Calculated properties

SCAN gives the (010) surface of Sr3As4 (Fdd2) (4.4 Å film) an electron affinity (EA) of 2.2 eV.